Simulation summary

GeS2 (P3121) / HISS (remark: without LO-TO splitting) / top optical phonon: 442 cm⁻¹
Ag2InSb2Sn (R3m, no. 160) / HSE06 (remark: without LO-TO splitting) / top optical phonon: 133 cm⁻¹
Rb2AuBr (Cmcm), on the lattice of Rb2AuCl / PBEsol (remark: without LO-TO splitting) / top optical phonon: 120 cm⁻¹
Cl4I2InNa3 (P-1, no. 2), +2% isotropic strain within the (001) plane / r2SCAN (remark: without LO-TO splitting) / top optical phonon: 220 cm⁻¹